Calculated properties

The neutral S vacancy (site 1 of 3) in Zr2TiS6 (P-3m1) (36-atom simulation cell) was studied in DFT (LDA) (remark: doubtful: the moment doesn't fit the electron count, so bands are partly filled on this k-mesh), where its net spin magnetic moment per cell equals 1.774 μB and its largest local magnetic moment (spin contribution) equals 0.613 μB.

A Cd-on-Sc substitution in pyrochlore scandium pyrosilicate (site fraction 1/8) was studied in DFT-PBEsol, where its net spin magnetic moment per cell equals 0.994 μB and its largest local magnetic moment (spin contribution) equals 0.078 μB.

Hg substituting for B in CuBC4N4 (P-43m) (1 in 4) was studied in DFT (r2SCAN), where its net spin magnetic moment per cell equals 1 μB and its largest local magnetic moment (spin contribution) equals 0.212 μB.

Within DFT (r2SCAN), a neutral As vacancy (site 4 of 5) in In4Ga3P2As5 (R3m) (42-atom cell) (remark: doubtful: the moment doesn't fit the electron count, so bands are partly filled on this k-mesh) is found to have a net spin magnetic moment per cell of 0.875 μB and a largest local magnetic moment (spin contribution) of 0.091 μB.

Within DFT (r2SCAN), Fe substituting for Mg in MgAl2O4 (I41/amd) (1 in 4) is found to have a net spin magnetic moment per cell of 4 μB and a largest local magnetic moment (spin contribution) of 3.567 μB.

P substituting for S in Y2S2Se (Immm) (1 in 14) was studied in DFT (LDA), where its net spin magnetic moment per cell equals 1 μB and its largest local magnetic moment (spin contribution) equals 0.578 μB.

Within r2SCAN+rVV10, a Si-on-P substitution in nickel phosphorus triselenide (NiPSe3) (C2/m) (site fraction 1/6) (remark: not the ground state) is found to have a net spin magnetic moment per cell of 11 μB and a largest local magnetic moment (spin contribution) of 1.302 μB.

A neutral O vacancy (site 2 of 2) in HCrO2 (Cc) (32-atom cell) was studied in r2SCAN+rVV10, where its net spin magnetic moment per cell equals 0.000 μB and its largest local magnetic moment (spin contribution) equals 2.798 μB.